| Compound | Symmetry | Case | Theory | Remark | Result |
|---|---|---|---|---|---|
| the gas-phase dissociative ionization e⁻ + Mn(OH)(hfac) → Mn(OH)⁺ + hfac + 2 e⁻ | - | hfac: hexafluoroacetylacetonato | B2GP-PLYP-D3(BJ)//ωB97X-D3(BJ) | not checked against measurements | thermochemical threshold at 0 K 12.34 eV |
| reactant complex of the gas-phase reaction Hf(MeCp)2(CH3)2 + Si(OH)(CH3)(OSiH3)2 → Hf(OSi(CH3)(OSiH3)2)(MeCp)(CH3)2 + MeCpH | - | singlet; second reactant: a molecular model of a silanol beside a methyl; surface modeled: a low-k organosilicate; MeCpH: 1-methylcyclopentadiene | ωB97M-V//ωB97X-D3(BJ) | not checked against measurements | enthalpy at 298 K with respect to the infinitely separated reactants -29.5 kJ mol⁻¹ |
| dissociation of adsorbed CH3OH into adsorbed CH3O and H on C6H6-precovered Mo(110) (1.7 C6H6 per nm²) | - | in-plane cell area 1.75 nm² | rev-vdW-DF2 | - | oxygen-hydrogen distance in the activated complex (bond being broken) 1.17 Å; absolute value of the transition-state imaginary frequency, frozen slab 995 cm⁻¹; transition-state net Bader charge of the adsorbate -0.37 e; ZPE correction to the forward barrier -0.17 eV |
| cubic zinc sulfide | - | V_S, spin magnetic moments of 0 and 1 μB in charge states +2 and +1, respectively | HSE06 hybrid DFT | one charge is never the lowest (negative U); from an extrapolated curve; such barriers missed their lab check, and real ones can be far lower | classical electron capture barrier at charge +2 from the configuration coordinate diagram 0.06 eV; classical barrier for hole capture at charge state +1 (configuration-coordinate diagram) 0.20 eV |
| alpha-Al2O3 | R-3c | Pt on Al's site, charge +2, spin 1/2, about C1 symmetry, nucleus: O with 4 Al at 1.85 to 2.00 Å, 3.49 Å from the atom with the most spin | r2SCAN on HSE06 geometries | in a test radical the isotropic part was over 25% off the all-electron value | ¹⁷O Fermi contact term -5.08 MHz; ¹⁷O anisotropic HFCC A_aniso (A∥ = A_iso + 2A_aniso) -6.67 MHz |
| monoclinic zirconia | P21/c | Pt_Zr, total spin moment of 1 μB in the -1 charge state and 0 μB in the -2 charge state, with a metastable structure in the -2 charge state | HISS | one charge is never the lowest (negative U); the host also self-traps holes; such barriers missed their lab check, and real ones can be far lower | classical barrier for hole capture at charge state -2 (configuration-coordinate diagram) 2.42 eV; hole capture barrier from Marcus theory (initial charge state -2) 1.87 eV |
| Al8SbAs7 | F-43m | interstitial Ti, an ordered alloy | DD-RSH-CAM | a lower state may be missing; less sure for a partly filled d or f shell; this method missed its lab check | ε(+2/+1) − Ev 0.78 eV; Ec − ε(+2/+1) 1.00 eV |
| intermetallic OsAl | Pm-3m | - | r2SCAN meta-GGA | - | K0 253 GPa |
| amorphous phase of In-Ga-Zn-O with 2:3:1 cation stoichiometry | - | O atom (bonded to 3 In and 1 Ga; to 2 In and 1 Ga without the defect; 3.52 Å from the defect) at an O vacancy (charge +2; the missing O was bonded to 1 In and 2 Ga; nearest metals Ga at 2.0 Å, In at 2.0 Å, Ga at 3.0 Å, Ga at 3.1 Å and Ga at 3.5 Å) | r2SCAN meta-GGA | not checked against measurements; a learned potential made the glass; without the cell's charged background, about 0.2 eV higher per unit of positive charge; with the core hole its sign may differ | ΔEB(O 1s, initial state) with respect to the pristine-film O average 0.52 eV; O 1s binding energy shift in the initial-state approximation, relative to the same atom without the defect 0.45 eV |
| adsorbate-free Si(111)-2×2 surface with adatoms | - | band of the bend of SiH bonded to two Cl and Si (the higher in wavenumber of 2 such; one mode per cell) at the reacting site after the step SiH2Cl2(g) → SiHCl2* + H* (at an adatom and the nearest rest atom (bare Si and bare Si)), in-plane cell area of 1.5 nm² | r2SCAN+rVV10 | the product may have lower forms | harmonic vibrational frequency 776 cm⁻¹ |
| the aqueous cleavage of the Zn-O bond of Zn(OH)(H2O)2-OGa(OH)2(H2O) (a cluster model of an oxide of In, Ga, Zn or Sn, such as IGZO or ITO) by H3PO4 | - | 3 further explicit waters, etchant at 1 mol/L, a path on which the metal first binds the new group | r2SCAN-D4/SMD//B3LYP-D4 | this method missed its lab check; the metal has fewer neighbors than in many solids, so may react far more easily than its film; the metal may hold too few waters; ωB97M-V's barriers on metals are below measured ones; forms with a further bridge, which can be much lower, were left out | ΔG‡(25 °C, largest rise from reactants or any earlier minimum) 27.1 kJ mol⁻¹; log10 of the pseudo-first-order Eyring rate constant per bond in s⁻¹ at 25 °C and 1 mol/L etchant 8.0 |
| H loss from adsorbed SiH2Cl2 to give SiHCl2* and H* on the Ni/Si termination of NiSi(111) after preadsorption of 6.9 Cl atoms nm⁻² | - | in-plane cell area 1.16 nm² | harmonic transition-state theory on RPBE//rev-vdW-DF2 | - | log10 of the reactive sticking probability at 300 °C, assuming no blocking by the layer -18.3 |